| compound | space group | method | result | experiment |
|---|---|---|---|---|
| hexagonal elpasolite Cs2NaAlF6 | No. 166 | r2SCAN | ε_inf 2.17; frequency of the lowest-lying optic mode at the zone centre 58 cm⁻¹; maximum zone-center phonon frequency with LO-TO splitting 636 cm⁻¹ | - |
| Ba2AsCl | No. 15 | r2SCAN+rVV10 | average volume per atom 36 A^3/atom | - |
| SrIn2C4 | No. 191 | r2SCAN+rVV10, from the optical spectrum | plasma frequency ω_p of the free electrons 3.52 eV | - |
| Zn4PTe2I | I-4 | HSE06 | calculated VBM–CBM gap 2.5 eV | - |
| BaPd2P2 | No. 139 | PBEsol | calculated VBM–CBM gap 0.0 eV | - |
| Sr5In3 | No. 140 | r2SCAN+rVV10 | magnetic moment 0.0 μB/atom | - |
| ZnIn2Cl4 | No. 62 | the Bethe-Salpeter equation (on r2SCAN's bands) | BSE binding energy of the lowest singlet exciton 0.539 eV; energy offset ΔE of the lowest optically bright exciton from the lowest singlet state 29 meV; splitting between the lowest singlet and the first non-dark singlet 29 meV; total oscillator strength of the lowest bright exciton 1.04 per nm³; lowest bright exciton oscillator strength for optimally polarised light 3.1 per nm³ | - |
| Li2WO4·H2O | No. 1 | PBEsol | maximum longitudinal piezoelectric stress coefficient 1.08 C m⁻²; maximum thickness-extensional electromechanical coupling k_t² 37.6 % | - |
| TiCuAl2 | P4/mmm | r2SCAN | TDDFT absorption depth at 30.4 nm 20.5 nm; TDDFT absorption depth at 58.4 nm 35.3 nm; R(30.4 nm) from TDDFT 0.41 %; R(58.4 nm) from TDDFT 4.4 % | - |
| BaHCl (barium hydride chloride) | No. 129 | vdW-DF-cx | density 4.29 g/cm³; energy relative to competing phases -41 meV atom⁻¹ | density = 4.08 g/cm³ (PbClF type, 298 K) |
| Li2Mg4Hf9N14 | P-3m1 | r2SCAN | density 9.89 g/cm³; energy relative to competing phases 34 meV atom⁻¹; atomization energy per atom 6.30 eV/atom; N(E_F) 0.10 per eV per atom | - |
| CoIrP | No. 216 | r2SCAN | formation enthalpy -0.5 eV/atom | - |
| LiNiSb2 | No. 164 | r2SCAN | density 6.40 g/cm³; energy relative to competing phases 6 meV atom⁻¹; atomization energy per atom 3.21 eV/atom; N(E_F) 0.25 per eV per atom | - |
| In5Sn3Ta4S8 | No. 156 | r2SCAN+rVV10 | density 7.31 g/cm³; energy relative to competing phases 43 meV atom⁻¹; atomization energy per atom 4.86 eV/atom; N(E_F) 0.27 per eV per atom | - |
| BaGaH5 | R32 | PBE | frequency of the most intense infrared-active mode 717 cm⁻¹; maximum IR mode intensity 4549 km/mol per formula unit; total IR intensity per unit volume 148.62 km/mol per Å³; strongest IR peak intensity normalized to the sum of all IR intensities 34 %; maximum zone-center phonon frequency without the nonanalytic correction 1672 cm⁻¹ | - |
| Tl3FeF6 | No. 225 | r2SCAN+U | density 7.01 g/cm³; energy relative to competing phases 33 meV atom⁻¹ | - |
| Tl2HfS3 | P21/m | r2SCAN | magnetic moment 0.0 μB/atom | - |
| 1T-iridium ditelluride | - | PBE | formation enthalpy -0.2 eV/atom | - |
| Cd4AlPS4 | I-4 | r2SCAN | largest principal effective mass of holes 2.08 m_e; VB1–VB2 splitting at the VBM 0.00 eV; minimum vertical separation between the two lowest conduction bands near the CBM 2.66 eV; smallest separation ΔE_min to the next band for near-edge hole states 0.00 eV | - |
| Sr2Zn2Br | P63/mmc | PBEsol | resistivity ρ at 300 K 31 μΩ-cm | - |
| ScBe2H | No. 187 | r2SCAN | magnetic moment 0.0 μB/atom | - |
| Bi2ZnTiO6 | R3 | r2SCAN | maximum zone-center phonon frequency without the nonanalytic correction 692 cm⁻¹; dominant Raman peak position (120–400 cm⁻¹ window) 196 cm⁻¹; Raman efficiency of the most intense line between 120 and 400 cm⁻¹ 524.2 10⁻⁹ per cm and steradian; total Raman dS/dΩ (non-LO modes, 120–400 cm⁻¹) 2402.1 10⁻⁹ per cm and steradian; integrated intensity of the strongest Raman peak between 120 and 400 cm⁻¹ relative to the whole spectrum 15 % | - |
| Mo2MnRh3 | P4/mmm | r2SCAN | max. atomic moment 3.89 μ_B; saturation magnetisation μ_0M_s 0.00 T; unsigned degree of spin polarisation at E_F 0.0 %; energy of the lowest non-ferromagnetic order relative to the ferromagnetic state -210 meV per magnetic atom | - |
| RbSrAu2Sb2 | P-6m2 | r2SCAN+rVV10 | average volume per atom 31 A^3/atom | - |